First-principles data

compound & system & method & remark & energy barrier with respect to the adsorbed state [eV] \\
\hline
a-SiO$_{2}$ with an OH site density of 4.1 sites/nm² & reaction O-H* + Mo(C6H6)2 → O-Mo(C6H6)(C6H6·H)* at a full inhibitor layer of (dimethylamino)trimethylsilane (bound by SiMe3(NMe2) + H* → SiC3H9* + C2H7N; 2.8 per nm²), less one molecule per cell,, 1.45 nm² cell & optB88-vdW//r2SCAN+rVV10 & not checked against measurements; one patch of a glass that a learned potential made; the slab has a lower form & 2.10 \\